Computed values

We ran LDA on BeAl in P-6m2 (pressurized to 16 GPa) and found that its unit cell dimension a is 2.571 Å, its cell parameter along the c axis is 3.779 Å, its density ρ is 2.763 g/cc, its nearest-neighbor distance averaged over all atoms is 2.403 Å, its minimum distance from Be to its nearest neighbors is 2.403 Å and its maximum distance from Be to its first-shell neighbors is 2.571 Å. We ran PBEsol on AgLi2CuS2 in P-6m2 and found that its density ρ is 4.421 g/cc, its nearest-neighbor distance averaged over all atoms is 2.511 Å, its unit cell dimension a is 4.057 Å, its cell parameter along the c axis is 6.572 Å and its average Ag-site bond length (3 nearest neighbors) is 2.342 Å. When ordered Na0.5Li0.5TaO3 in R3 (uniaxially strained by +1.5% along [1-100]) is calculated with PBEsol (remark: doubtful: the k-points may have missed a band edge, or a crossing of bands), the hole conductivity effective mass (directional harmonic mean) is 2.658 m_0. When L12 Ni3Mn in Pm-3m is calculated with PBEsol, the K_0 is 203 GPa. When SrGa3 in Pm-3m is calculated with PBE, the calculated band gap is 0.00 eV. We ran PET-OMat-S+D3(BJ) (machine-learned potential) on a 2D sheet of PbZnSe2 (biaxial in-plane strain ε = +4.5%) (remark: without LO-TO splitting) and found that its ω_max(Γ) is 206 cm^-1. When Mg2Co in P6222 is calculated with MACE-MPA-0 (machine-learned potential), the isotropic shear modulus μ (Hill approximation) is 24.19 GPa, the aggregate Young's modulus Y (VRH) is 64.52 GPa, the single-crystal elastic constant C11 is 106.2 GPa, the single-crystal elastic constant C12 is 51.19 GPa, the single-crystal elastic constant C13 is 37.61 GPa and the single-crystal elastic constant C33 is 116.1 GPa. When Zr2Pd3AlCl2 in I-4m2 (pressurized to 0.5 GPa) is calculated with PBE+D3(BJ), the volume change is -1.009 %. When WTiCN in P-3m1 (-1.5% biaxial strain in the (0001) plane) is calculated with PBEsol, the unit cell dimension a is 2.868 Å, the cell parameter along the c axis is 11.13 Å, the density ρ is 10.79 g/cc, the nearest-neighbor distance averaged over all atoms is 2.142 Å, the minimum distance from W to its nearest neighbors is 2.148 Å and the maximum distance from W to its first-shell neighbors is 2.211 Å. When ZrSnS2Se2 in P-3m1 is calculated with PBE+D3(BJ), the formation enthalpy is -0.93 eV per atom. We ran PET-OMat-S (machine-learned potential) on a 2D sheet of SnS (uniaxial Δa/a_0 = +0.8%, with a the shortest lattice vector) (remark: without LO-TO splitting) and found that its ω_max(Γ) is 295 cm^-1. We ran PET-MAD-S 1.6 (machine-learned potential) on ordered Hf0.5Zr0.5N in P-6m2 (uniaxially strained by -3% along [0001]) and found that its volume is 11.6 Å³ per atom. We ran revPBE on Nb2CSi in R-3m and found that its density of states within about 0.2 eV of the Fermi energy is 0.711 states/eV per atom and its mean Fermi speed is 4.439 10⁵ m/s. We ran PBE+D3(BJ) on Sn5S3Se7 in Cm (+0.8% biaxial strain in the (010) plane) (remark: doubtful) and found that its hole conductivity effective mass (directional harmonic mean) is 0.778 m_0. We ran PET-OMAD-S (machine-learned potential) on ordered Hf0.4Zr0.6N in R-3m (uniaxially strained by +0.5% along [010]) and found that its energy relative to the unstrained structure is 0.287 meV atom⁻¹ and its uniaxial stress (+ tensile, − compressive) is 1.577 GPa. We ran PBE on rhombohedral Al4C3 in R-3m and found that its lowest zone-center optical phonon frequency (negative if imaginary) is 169.1 cm^-1.